Computed values

- alpha-Al2O3 in R-3c, C on O's site next to Y on Al's site, charge +1, spin 1/2, about C1 symmetry, nucleus: Al with 5 O at 1.84 to 1.99 Å and 1 C at 1.98 Å, 1.98 Å from the atom with the most spin: HSE06 (remark: a lower, rearranged state exists; the isotropic part lacks core polarization) isotropic ²⁷Al hyperfine coupling a -33.7 MHz, axial ²⁷Al hyperfine coupling b (A∥ = a + 2b) 0.66 MHz
- wurtzite AlN in P63mc, Zn on Al's site, charge 0, spin 1/2, about C3v symmetry, nucleus: Al with 4 N at 1.89 to 1.90 Å, 2.89 Å from the atom with the most spin: DD-PBE0 on HSE06 geometries (remark: the isotropic part lacks core polarization) isotropic ²⁷Al hyperfine coupling a 6.57 MHz, axial ²⁷Al hyperfine coupling b (A∥ = a + 2b) 0.40 MHz